First-principles data

With r²SCAN+rVV10, we obtain for MoCl5 adsorbed on a full inhibitor layer of diethyl sulfide (bound by Et2S → C2H5S* + C2H5*; 2.7 per nm²) on bare W(110) (1.48 nm² cell) (remark: the inhibitors move aside, over an unknown barrier) a shortest distance from the molecule's Cl to the surface's W of 2.46 Å, a shortest distance from the molecule's Mo to the surface's W of 2.68 Å, a height of the precursor's Mo above the undisturbed layer's top heavy atom of -2.1 Å and a net Bader charge of the adsorbed molecule of -1.93 e.